| Formula | Space group | Case | Theory | Remark | Formation energy E_f [eV] |
|---|---|---|---|---|---|
| CaLaZn | I4mm | neutral Ca-on-Zn antisite, 27-atom cell, from the pure elements | r2SCAN | - | 1.51 |
| LaYSc6 | P-6m2 | neutral Y interstitial, 24-atom cell, from the pure elements | HSE06 | doubtful: it includes the strain energy of another functional's geometry | 1.45 |
| Mg2Sc2Ag3Zn | P-4m2 | neutral Ag-on-Sc antisite, 32-atom cell, from the pure elements | r2SCAN+SOC | doubtful: it includes the strain energy of another functional's geometry | 1.28 |
| Zr5Pb3 | #193 | neutral H(i), supercell of 32 atoms, under lead-rich conditions | HSE06 | doubtful: it includes the strain energy of another functional's geometry | -0.25 |
| ZrNi4Ga | #216 | neutral V(Zr), pure-element reservoirs, 24-atom supercell | OFR2 | doubtful: it includes the strain energy of another functional's geometry | 3.03 |
| Y6In2CO | #225 | neutral O(i), pure-element reservoirs, 30-atom supercell | HSE06 | doubtful: it includes the strain energy of another functional's geometry | -3.73 |
| Sc2TiZnN | #123 | neutral Ti(Zn), pure-element reservoirs, 30-atom supercell | r2SCAN+rVV10 | - | 2.07 |
| InGa5AlAs7 | #160 | neutral V(Ga) (site 1 of 5), pure-element reservoirs, 42-atom supercell | PBEsol | doubtful | 3.28 |
| Ta2CoAl3 | R-3m | neutral Co vacancy, 24-atom cell, from the pure elements | HSE06 | doubtful: it includes the strain energy of another functional's geometry | 1.52 |
| inverse spinel nickel ferrite | #74 | neutral Fe(Ni), pure-element reservoirs, 28-atom supercell | PBEsol | doubtful | -0.51 |
| HgSnAs2 | #122 | neutral Hg(As), pure-element reservoirs, 32-atom supercell | HSE06 | doubtful: it includes the strain energy of another functional's geometry | 1.19 |
| Mg3Pb5S7Se | #8 | neutral V(S) (site 4 of 7), pure-element reservoirs, 48-atom supercell | HSE06 | doubtful: it includes the strain energy of another functional's geometry | 3.47 |
| Sc6BiO12 | #148 | neutral V(O) (3-fold site), pure-element reservoirs, 38-atom supercell | r2SCAN | - | -0.84 |
| SmC3O6H3 | #160 | neutral Li(i), pure-element reservoirs, 26-atom supercell | MACE-MPA-0 (machine-learned potential) | - | -0.87 |
| CsRbAgSb | #11 | neutral V(Rb), pure-element reservoirs, 32-atom supercell | PBEsol+D3 | doubtful: it includes the strain energy of another functional's geometry | 2.04 |
| NbCo | #194 | neutral V(Nb) (16-fold site), supercell of 36 atoms, under niobium-rich conditions | MS1 | doubtful: it includes the strain energy of another functional's geometry | 2.89 |
| Sr2NiAuN | #123 | neutral H(i), pure-element reservoirs, 30-atom supercell | OFR2 | doubtful: it includes the strain energy of another functional's geometry | -0.03 |
| Ga5AlN6 | #21 | neutral V(Ga) (site 1 of 3), pure-element reservoirs, 24-atom supercell | LDA | doubtful: it includes the strain energy of another functional's geometry | 7.03 |
| Zr6CoAs2 | #157 | neutral Co(i), pure-element reservoirs, 27-atom supercell | AM05 | doubtful: it includes the strain energy of another functional's geometry | 0.95 |
| La2Pt4InSi3 | #115 | neutral V(Si) (4-fold site), pure-element reservoirs, 30-atom supercell | MACE-MPA-0 (machine-learned potential) | - | 1.18 |
| Ta2Nb2TiC5 | #160 | neutral V(C) (next to 3 Nb and 3 Ti), pure-element reservoirs, 40-atom supercell | r2SCAN | - | 0.87 |
| SrCaMgPSb | #36 | neutral V(Mg), pure-element reservoirs, 30-atom supercell | r2SCAN | doubtful | 2.99 |
| Ba4SrAu2O8 | I4/mmm | neutral Sr-on-Ba antisite, 30-atom cell, from the pure elements | HSE06 | doubtful: it includes the strain energy of another functional's geometry | -0.19 |
| Na2MgAlF7 | Imma | neutral F vacancy (next to 1 Al), 44-atom cell, from the pure elements | SOGGA11 | doubtful: it includes the strain energy of another functional's geometry | 6.60 |